DFT results

CaTa2O6 (space group C2/m) was studied in r²SCAN, where its rms displacement u_rms of O along [100] at T = 298 K equals 0.087 angstrom, its rms displacement u_rms of O along [010] at T = 298 K equals 0.089 angstrom and its u_rms of O along c at 298 K equals 0.089 angstrom. Within r²SCAN, Cs2RuO4 (space group Pnma) is found to have an rms displacement u_rms of O along [100] at T = 298 K of 0.182 angstrom, an rms displacement u_rms of O along [010] at T = 298 K of 0.200 angstrom and a u_rms of O along c at 298 K of 0.195 angstrom. Within r2SCAN+rVV10, Ca4MgSe5 (space group R-3m) is found to have a u_rms of Ca along c at 298 K of 0.094 angstrom, a square root of the mean-square displacement (MSD) of Ca along an axis normal to c at 298 K of 0.092 angstrom, a u_rms of Mg along c at 298 K of 0.109 angstrom, a square root of the mean-square displacement (MSD) of Mg along an axis normal to c at 298 K of 0.115 angstrom, a u_rms of Se along c at 298 K of 0.088 angstrom and a square root of the mean-square displacement (MSD) of Se along an axis normal to c at 298 K of 0.089 angstrom. Cs2Sn2O3 (space group Pnma) was studied in r2SCAN+rVV10, where its rms displacement u_rms of O along [100] at T = 298 K equals 0.164 angstrom, its rms displacement u_rms of O along [010] at T = 298 K equals 0.119 angstrom and its u_rms of O along c at 298 K equals 0.144 angstrom.